DFT results

Within r²SCAN+rVV10, the reaction Ti-O + H2 → Ti-H + H-O of one molecule with one Ti-O bond in a-SrTiO3 (at one 1.84 Å bond picked for a low product, with the attacked Ti bonded to 5 O, and the leaving O to 1 Ti and 4 Sr at angles of 89°, 95°, 105° and 159° to the bond) (remark: not checked against measurements; a learned potential made the glass; other bonds change too; the search is unsure in glasses with a metal) is found to have an energy of the pre-reaction complex relative to the gas-phase molecule and the bare glass of 0.30 eV.